Within r2SCAN+rVV10, a free-standing (011) film of 8 cation layers cut from polar orthorhombic (Pca21) HfO2 (polar axis c, bare, faces named by its polarization as cut) (remark: not checked against measurements; the film left that phase as it relaxed, and what it became depends on the search) is found to have an out-of-plane distance between metal-ion layers 7 and 8, numbered from the positively poled face of 1.126 Å.
an isolated slab with 8 metal-atom layers built from bulk ferroelectric Pca21 Hf$_{0.5}$Zr$_{0.5}$O$_{2}$ in the (011) orientation (polar axis c, Hf and Zr in alternate planes, at -3% biaxial strain, with 1 × (OH⁻ added on the positive face and H⁺ added on the negative face) per 35 Å² cell) was studied in r2SCAN+rVV10 (remark: not checked against measurements), where its out-of-plane distance between metal-ion layers 7 and 8, numbered from the positively poled face equals 1.669 Å.
an isolated slab with 8 metal-atom layers built from bulk ferroelectric Pca21 ZrO$_{2}$ in the (011) orientation (polar axis c, with 2 × (OH⁻ added on the positive face and H⁺ added on the negative face) per 38 Å² cell) was studied in r2SCAN+rVV10 (remark: not checked against measurements), where its out-of-plane distance between metal-ion layers 7 and 8, numbered from the positively poled face equals 1.755 Å.
Within r2SCAN+rVV10, a (110) slab in vacuum with 10 cation layers cleaved from bulk rock-salt MgO (space group Fm-3m) (2×2 cell, with 2 × (O replaced by NH) on each face per 50 Å² cell) (remark: not checked against measurements; sensitive to the arrangement of H) is found to have an interlayer spacing between cation layers 7 and 8 (numbered from the surface with the higher vacuum level) of 1.445 Å, an interlayer spacing between cation layers 8 and 9 (numbered from the surface with the higher vacuum level) of 1.573 Å and an interlayer spacing between cation layers 9 and 10 (numbered from the surface with the higher vacuum level) of 1.287 Å.
Within r2SCAN+rVV10, the 12-cation-layer free-standing (010) slab of C2/m θ-Al$_{2}$O$_{3}$ (indexed on a 11.8 × 2.9 × 5.6 Å cell, bare) (remark: not checked against measurements) is found to have an interlayer spacing between cation layers 7 and 8 (numbered from the surface with the higher vacuum level) of 1.457 Å, an interlayer spacing between cation layers 8 and 9 (numbered from the surface with the higher vacuum level) of 1.450 Å, an interlayer spacing between cation layers 9 and 10 (numbered from the surface with the higher vacuum level) of 1.461 Å, an interlayer spacing between cation layers 10 and 11 (numbered from the surface with the higher vacuum level) of 1.452 Å and an interlayer spacing between cation layers 11 and 12 (numbered from the surface with the higher vacuum level) of 1.456 Å.
Within r2SCAN+rVV10, a free-standing β-Ga$_{2}$O$_{3}$ (010) slab (C2/m phase) with 10 cation layers (indexed on a 12.2 × 3.0 × 5.8 Å cell, with 3 HCl taken up on each face per 69 Å² cell) (remark: not checked against measurements; sensitive to the arrangement of H) is found to have an interlayer spacing between cation layers 7 and 8 (numbered from the surface with the higher vacuum level) of 1.523 Å, an interlayer spacing between cation layers 8 and 9 (numbered from the surface with the higher vacuum level) of 1.537 Å and an interlayer spacing between cation layers 9 and 10 (numbered from the surface with the higher vacuum level) of 1.485 Å.
Within r2SCAN+rVV10, a freestanding anatase-phase (I41/amd) TiO$_{2}$ nanosheet with (100) faces and 12 cation layers (bare) (remark: not checked against measurements) is found to have an interlayer spacing between cation layers 7 and 8 (numbered from the surface with the higher vacuum level) of 1.825 Å, an interlayer spacing between cation layers 8 and 9 (numbered from the surface with the higher vacuum level) of 1.976 Å, an interlayer spacing between cation layers 9 and 10 (numbered from the surface with the higher vacuum level) of 1.763 Å, an interlayer spacing between cation layers 10 and 11 (numbered from the surface with the higher vacuum level) of 2.095 Å and an interlayer spacing between cation layers 11 and 12 (numbered from the surface with the higher vacuum level) of 1.625 Å.